Simulation summary

r2SCAN meta-GGA gives a small electron polaron in α-sodium antimony disulfide (remark: no self-trapped carrier was found) a trapping energy of 0.00 eV.
r2SCAN meta-GGA gives dilute-limit Al incorporation in yttrium dodecaboride [Fm-3m] (remark: it replaces Y; with a chemical potential of -3.45 eV for the replaced atom) an enthalpy of dissolution of the solute from its elemental form of 2.36 eV.